PBEsol on r2SCAN+rVV10 geometries gives anatase TiO<sub>2</sub> (112) (bulk I41/amd, free-standing slab, 6 cation layers) (29 Å² surface cell, 1 HCl added to each of the top and bottom faces) (remark: not checked against measurements; these methods wrongly put other TiO2 phases below rutile) an E − E(bulk P42/mnm rutile + free HCl) at 0 K of 17.4 meV per cation and a relative energy of the corresponding bulk phase (bulk rutile, P42/mnm, taken as zero) of -63.4 meV per cation.